| compound | symmetry | case | theory | remark | result |
|---|---|---|---|---|---|
| Hf2ZrInC | No. 123 | neutral H at an interstitial site (H_i), 30-atom cell, from the pure elements | r2SCAN+rVV10 | - | formation enthalpy -0.2 eV |
| FeRh2Ge | I4/mmm | - | DFT-PBEsol | - | enthalpy of formation -0.3 eV per atom |
| MgRuAs | No. 189 | (10-10) surface plane, 11.6 Å film | DFT (LDA) | doubtful: it includes the strain energy of another functional's geometry | surface energy σ 1.6 J/m^2 |
| CaYSe2F | No. 129 | neutral Y on the Ca site (YCa), 30-atom cell, from the pure elements | DFT-HSE06 | doubtful: it includes the strain energy of another functional's geometry | formation enthalpy -1.2 eV |
| Rh4NiZn | - | thin film exposing the (100) face, about 13 Å thick (on the ordered crystal's own axes), with Fe for the outermost Ni | DFT-HSE06 | - | density of states within about 0.2 eV of the Fermi energy 0.428 states/eV per atom; electron spin polarization in an energy window around EF -31.91 %; largest atomic spin magnetic moment 3.645 μ_B |
| Sn2PtSe6 | No. 12 | 2D form, 1 layer | rVV10 | - | VBM depth below vacuum 5.8 eV |
| La3Au3Zn8 | No. 2 | neutral Zn on the La site (ZnLa) (17-fold site), 28-atom cell | DFT-PBEsol | - | density of states within about 0.4 eV of the Fermi energy 0.487 states/eV per atom |
| CoAl5 | No. 164 | (10-10) surface plane, 12.1 Å film | PBEsol+SOC | - | workfunction 4.1 eV |